First-principles data

We ran r2SCAN + Boltzmann transport on Ta₂Be (#140) (remark: this method missed its lab check; the mean free path is too short for Boltzmann transport to be reliable) and found that its electron mean free path at 295 K, as ρλ over the phonon-limited resistivity (along a) is 3.85 nm, its electron mean free path at 295 K, as ρλ over the phonon-limited resistivity (along c) is 4.03 nm, its current-weighted electron mean free path at 295 K (along a) is 4.27 nm and its current-weighted electron mean free path at 295 K (along c) is 4.38 nm.
We ran DFT-r2SCAN on an oxygen-site vacancy paired with hydrogen at an interstitial site in beta-Ga₂O₃ (#12) (O site in a shell of 3 Ga, mean radius 1.91 Å, charge states +2 and +1 with net moments of 1 μB and 0 μB respectively, the +1 state being metastable) (remark: one charge is never the lowest (negative U); the pair isn't bound at some charges; such values missed their lab check) and found that its relaxation energy (charge +2, from the geometry of charge +1) is 1.18 eV, its Huang Rhys factor (charge +2, from the geometry of charge +1) is 41, its effective phonon energy (charge +2, along the +2/+1 configuration coordinate) is 24 meV, its relaxation energy (charge +1, from the geometry of charge +2) is 1.13 eV, its Huang Rhys factor (charge +1, from the geometry of charge +2) is 37 and its effective phonon energy (charge +1, along the +2/+1 configuration coordinate) is 25 meV.
We ran HSE06 on r2SCAN geometries on an O atom (bonded to 2 In and 1 Ga; 3.06 Å from the defect) at an O vacancy holding two H (charge +2; as one H on metal and a hydroxyl; the missing O was bonded to 2 In and 1 Ga; nearest metals Ga at 1.8 Å, In at 2.2 Å, In at 2.4 Å, Ga at 3.4 Å and Zn at 3.5 Å) in a-In–Ga–Zn–O with cation ratio In:Ga:Zn = 3:1:2 (remark: such values missed their lab check; a learned potential made the glass) and found that its quadrupole coupling C_Q of ¹⁷O is 5.45 MHz.
We ran r2SCAN on r2SCAN+rVV10 geometries on a C atom (bonded to 3 H and N; one of 6 alike) of intact adsorbed ZrCp(NMe2)3 on p(2×1)-O/Mo(110) (0.5 ML, threefold hollow) (adsorbed at an areal density of 0.89/nm²) (remark: at best metastable, as a reacted form is lower) and found that its Bader charge of C (ground state) is 0.30 e, its Bader charge of C (with the core hole, counting its charge) is -0.81 e, its adsorbate's gain of Bader electrons with the core hole (which overstates the charge transfer) is 0.52 and its range of the initial-state C 1s shifts over the like atoms (highest less lowest) is 0.48 eV.
When a silicon antisite on the nitrogen site in beta-Si₃N₄ (net charge -1, C1 with pseudo-Cs symmetry) is calculated with DFT-r2SCAN, the mean distance from Si to 3 Si neighbours (for the defect's Si) is 2.153 Å and the net spin moment is 0 μB.
We ran DFT (LDA) on a periodic (101) heterostructure of rutile-structured TiO₂ and GeO₂ (1 + 1 cation layers per period, relaxed at zero stress, P21/c, referred to the ideal rutile unit cell axes) (remark: not checked against measurements) and found that its lattice constant a is 4.447 Å, its lattice constant b is 4.452 Å, its lattice constant c is 2.924 Å, its volume per formula unit is 28.95 Å³ and its largest deviation of a cell angle from 90° is 0.4 degrees.
When P42/nmc tetragonal ZrO₂, Ca on 3.12% of cation sites, compensating O vacancies on 1.56% of O sites (0 GPa, Zr₃₁CaO₆₃ quasirandom supercell, single configuration) is calculated with DFT-HSE06 (remark: not checked against measurements), the mean optical permittivity is 4.68.
We ran DFT-PBEsol on the type-B ledge (close-packed, with a triangular microfacet as its riser) on the (111)-oriented surface of CoSi₂ (C1 (fluorite) structure, non-reconstructed stepped (221) surface, whole Si-Co-Si sandwich outermost, one-layer steps between 10.8 Å terraces, energetically second most favourable edge in PBEsol halfway between the chemical potential limits, edge coordination down to 4 at Si, surplus of 1 Si per step period over crystal and terraces, for the Si of coordination number 6 within a radius of 2.76 Å) and found that its outward displacement from the bulk site (normal to the vicinal surface) is -0.15 Å and its mean change in its bond lengths from the bulk is -2.0 %.
We ran harmonic transition-state theory on optB88-vdW//rev-vdW-DF2 on metal–ligand bond cleavage on Ru(101̄5) (Ru(cyclo[C(CH₂CH₂)CHCHCHCHCH])(chd)* → Ru(chd)* + cyclo[C(CH₂CH₂)CHCHCHCHCH]*) (chd: 1,3-cyclohexadiene) (remark: the same calculation in rev-vdW-DF2 missed its lab check on barriers; a bond is so stretched that an adsorbate may be little more than its pieces; no saddle, and the path may rise further) and found that its log10 of the forward rate constant in s⁻¹ (200 °C) is 12.4, its log10 of the forward rate constant in s⁻¹ (300 °C) is 12.3 and its log10 of the forward rate constant in s⁻¹ (400 °C) is 12.3.
When the surface reaction CH₂C(O)CHC(CH₂)O* + O* ⟶ CH₂C(O)CHC(CH)O* + OH* on the Rh(111) slab is calculated with rev-vdW-DF2 (remark: this method missed its lab check), the activation barrier from the separately adsorbed reactants is 1.69 eV.
We ran DFT-PBEsol on a supported Cu_6 cluster on bare α-Al₂O₃(0001) (no reaction with the surface) (remark: the same calculation in r2SCAN+rVV10 missed its lab check; the flat form isn't level) and found that its energy of the heaped or upright form less the flat-lying form is 0.45 eV.
We ran DFT-HSE06 on substitutional tantalum on the germanium site in ordered Ge₀.₂₅Si₀.₇₅ (#115) (ordered alloy) (remark: this method missed its lab check) and found that its highest stable charge is 1 e and its lowest stable charge is -1 e.
When the elementary step hfac* + CH₃CH₂OH* → H(hfac)* + CH₃CH₂O* over Ir(111) (Hhfac: hexafluoroacetylacetone (enol), hfac: hexafluoroacetylacetonate) is calculated with harmonic transition-state theory on optB88-vdW//rev-vdW-DF2 (remark: the same calculation in rev-vdW-DF2 missed its lab check on barriers), the log10 of the backward rate constant in s⁻¹ (300 °C, per site at unit coverages) is 13.1.
When 3L-MoSe₂ in the AbA-BcB-AbA configuration (planes listed from the bottom, A/B/C for anions, doped via symmetric top and back gates, Fermi-Dirac smearing of 300 K, atomic coordinates frozen) is calculated with rev-vdW-DF2 with spin-orbit coupling (remark: not checked against measurements; rough if the carriers fill a light pocket), the Fermi level minus the valence band maximum with 3×10¹³ holes per cm² is -63 meV, the Fermi level minus the valence band maximum with 1×10¹³ holes per cm² is -7 meV, the Fermi level minus the valence band maximum with 0.3×10¹³ holes per cm² is 33 meV, the Fermi level minus the conduction band minimum with 0.3×10¹³ electrons per cm² is -63 meV, the Fermi level minus the conduction band minimum with 1×10¹³ electrons per cm² is -29 meV and the Fermi level minus the conduction band minimum with 3×10¹³ electrons per cm² is 6 meV.
We ran r2SCAN+rVV10 on a self-supporting (101)-cut sheet of tetragonal anatase (I41/amd) TiO₂ made up of 4 layers of cations (unpassivated) (remark: not checked against measurements) and found that its mean cation Bader charge in cation layer 1 (counted from the surface, mean of both faces) is 2.30 e and its mean cation Bader charge in cation layer 2 (counted from the surface, mean of both faces) is 2.35 e.
When a Zn atom (bonded to 4 O; 3.32 Å from the defect) at interstitial H (charge -1; as H on metal; nearest metals Zn at 1.7 Å, In at 2.0 Å, Ga at 2.7 Å, In at 3.2 Å and In at 3.3 Å) in amorphous In-Ga-Zn oxide (In:Ga:Zn = 2:1:1) is calculated with HSE06 on r2SCAN geometries (remark: such values missed their lab check; a learned potential made the glass; usually not the lowest form at this charge), the quadrupole coupling C_Q of ⁶⁷Zn is 24.2 MHz.
When the reaction O-H* + MoCl5 → O-MoCl4* + HCl at a full inhibitor layer of acetylacetone (enol) (bound by Hacac + OH* → C5H7O2* + H2O; 3.1 per nm²), less one molecule per cell, on a-Ta₂O₅ (4.7 OH/nm²) (supercell area of 1.27 nm²) is calculated with r2SCAN+rVV10 (remark: one patch of a glass that a learned potential made; the slab has a lower form), the Bader charge of the reacting O atom at the transition state is -1.09 e, the Bader charge of the reacting H atom at the transition state is 0.52 e, the Bader charge of the reacting Mo atom at the transition state is 2.22 e and the Bader charge of the reacting Cl atom at the transition state is -0.52 e.
When substitutional hydrogen on the sulfur site in CdI2-type HfS₂ (each chemical potential set to the energy per atom of the pure element) is calculated with rev-vdW-DF2 with HSE06 band edges (remark: not checked against measurements), the formation energy with Fermi level in mid gap is 2.09 eV and the most stable charge with Fermi level in mid gap is 1 e.
When solid Ru(C9H15O2)3 (C9H15O2 has SMILES CCCCC(C(C)=O)=C(C)[O-]) (hypothetical molecular crystal isostructural with its cobalt counterpart, space group P1̄, 2 formula units per primitive cell) is calculated with rev-vdW-DF2, the density is 1.398 g/cm³.
We ran rev-vdW-DF2 with HSE06 band edges on nickel at an interstitial site in tetragonal ZrO₂ (each chemical potential set to the energy per atom of the pure element) (remark: a lower state may be missing; not checked against measurements) and found that its formation energy with Fermi level in mid gap is 2.83 eV and its most stable charge with Fermi level in mid gap is 2 e.
We ran r2SCAN+rVV10 on AlCl3 adsorbed on fluorinated monoclinic HfO2(-111), with 18.3 F per nm² (coverage 0.76 per nm², intact) (remark: the surface is metastable, as it has a lower form; a bond of the surface opens) and found that its net Bader charge on the adsorbate is 0.16 e and its vacuum level shift on adsorption is -0.16 eV.
We ran DFT-r2SCAN on a Zn atom (bonded to 5 O; 3.88 Å from the defect) at an O vacancy (charge 0; the missing O was bonded to 1 In, 1 Ga and 2 Zn; nearest metals Ga at 1.5 Å, Zn at 1.8 Å, In at 2.3 Å, Zn at 2.6 Å and Ga at 3.4 Å) in amorphous InGaZnO₄ quenched at 270 K/ps (remark: not checked against measurements; a learned potential made the glass; the structure isn't a minimum in HSE06; includes a lasting rearrangement of the glass; with the core hole its sign may differ) and found that its initial-state Zn 1s binding-energy shift (relative to its element's mean in the defect-free film) is -0.25 eV and its initial-state Zn 1s binding-energy shift (relative to the same atom without the defect) is 0.08 eV.
We ran LAK ΔSCF on r2SCAN geometries on an O atom (neighbours Ga at 1.83 Å (which has 4 O), Zn at 1.88 Å (4 O), In at 2.02 Å (5 O)) in a-In–Ga–Zn–O with cation ratio In:Ga:Zn = 4:2:3 (pristine structure from quench run 2) (remark: not checked against measurements; a learned potential made the glass) and found that its core-level O 1s binding-energy shift (relative to its element's mean in the defect-free film) is 0.30 eV.
When the etch step (*O)SiF3 + ClF3(g) → *OClF2 + SiF4(g) (ClF3 breaking the last Si-O back bond; once the site has reacted with 1 HF) on a-SiO₂ (4.1 F/nm²) (reacting Si initially has nearest neighbors F at 1.56, 1.57 and 1.57 Å and O at 1.61 Å and loses its bond to the one at 1.61 Å, 1.45 nm² cell) is calculated with RPBE//r2SCAN+rVV10 (remark: r2SCAN+rVV10 missed its lab check on barriers; a lower path may exist; one patch of a glass that a learned potential made; one site of one small amorphous model; other bonds change too; the surface is metastable, as it has a lower form), the reverse barrier (from the adsorbed products) is 0.88 eV.
When P42/nmc tetragonal HfO₂, Al on 6.25% of cation sites, compensating O vacancies on 1.56% of O sites (polar-phase (111) in-plane lattice, ε_∥ = 0%, this phase in its lowest-energy epitaxial orientation, single quasirandom Hf₃₀Al₂O₆₃ supercell) is calculated with r2SCAN+rVV10 (remark: this method missed its lab check; the tetragonal cell is distorted, and is tetragonal only on average), the mean static permittivity (at fixed strain) is 28.5, the static permittivity normal to the film (at fixed strain, with its fourfold axis at about 55° to the film's normal) is 29.3, the lowest principal static permittivity (at fixed strain) is 20.6, the middle principal static permittivity (at fixed strain) is 30.8 and the highest principal static permittivity (at fixed strain) is 34.2.
We ran ωB97X-D3(BJ) on the transition state of the gas-phase reaction Hf(MeCp)2(CH3)2 + HOSiH2OSiH2OH → Hf(OSiH2OSiH2OH)(MeCp)(CH3)2 + MeCpH (singlet path; second reactant: a molecular model of a pair of neighbouring silanols; surface modeled: silica; MeCpH: 1-methylcyclopentadiene) (remark: another of the model's groups binds in the highest saddle, which may lie too low) and found that its H-C distance (forming bond) is 1.49 Å and its H-C Mayer bond order (forming bond) is 0.46.
When monoclinic (P21/c) ZrO2 with Yb on 18.8% of the cation sites and compensating vacancies on 4.69% of the O sites (stress-free, one quasi-random Zr26Yb6O61 cell) is calculated with r2SCAN+rVV10 (remark: the monoclinic phase is strongly distorted), the mean Born effective charge of Yb is 3.84 e, the mean Born effective charge of Zr is 5.20 e and the mean Born effective charge of O is -2.59 e.
We ran harmonic transition-state theory on r2SCAN+rVV10//rev-vdW-DF2 on the reaction CH2C* → CHC* + H* on Si-terminated ZrSi2(021) (axes c < a < b) (remark: the same calculation in rev-vdW-DF2 missed its lab check on barriers) and found that its log10 of the forward rate constant in s⁻¹ (200 °C) is 4.1, its log10 of the forward rate constant in s⁻¹ (300 °C) is 5.6, its log10 of the forward rate constant in s⁻¹ (400 °C) is 6.7 and its log10 of the backward rate constant in s⁻¹ (300 °C, per site at unit coverages) is 3.6.
When an O vacancy near the interface of HfO2/SiO2 on Si(110) (1.0 Å into the amorphous SiO2 from interface 2, the first interface of SiO2 with HfO2, at a site bonded to 2 Hf + 1 Si, Fermi level at the VBM of Si, against O2 molecules) is calculated with DFT-HSE06 (remark: one site in one model; not checked against measurements), the formation energy (charge +1) is 5.67 eV and the formation energy (charge 0) is 5.30 eV.
When substitutional antimony on the nitrogen site in GaN (lowest-energy configuration for each charge state) is calculated with DD-r2SCAN (remark: not checked against measurements), the transition level above valence band (+1/0) is 1.24 eV, the pressure coefficient of the transition level's height above the valence band (+1/0) is 5 meV/GPa and the pressure coefficient of the transition level's depth below the conduction band (+1/0) is 33 meV/GPa.
When an O atom (bonded to 4 In; to 3 In and 1 Ga without the defect; 3.74 Å from the defect) at an O vacancy holding one H (charge -1; as H on metal; the missing O was bonded to 1 In, 1 Ga and 2 Zn; nearest metals Zn at 2.0 Å, In at 2.1 Å, Zn at 2.3 Å, Ga at 2.4 Å and Zn at 2.9 Å) in a-In–Ga–Zn–O with cation ratio In:Ga:Zn = 5:1:6 is calculated with DFT-r2SCAN (remark: not checked against measurements; a learned potential made the glass; it may ionize in a larger cell; metals trap two of the electrons, and in HSE06 such forms are almost never as stable as charge +1; without the cell's charged background, about 0.2 eV higher per unit of positive charge; with the core hole its sign may differ), the initial-state O 1s binding-energy shift (relative to its element's mean in the defect-free film) is -0.43 eV and the initial-state O 1s binding-energy shift (relative to the same atom without the defect) is -0.52 eV.
We ran r2SCAN+rVV10 on the reaction EtSH → SH* + C2H5* (EtSH = ethanethiol) on bare copper(111) (supercell area of 0.88 nm²) and found that its C-S distance at the transition state (a bond that the reaction breaks) is 2.75 Å and its lower bound on the transition state's imaginary frequency is 122 cm-1.